{"formula": "hexagonal LaPt6B2", "sg": "No. 191", "xc": "r2SCAN", "unscreened free-carrier plasma energy ħω_p [eV]": 5.21, "solar absorptance αs (opaque) [%]": 44, "T_vis of a 10 nm film [%]": 22, "average interband ε₂ between 800 and 2500 nm": 19}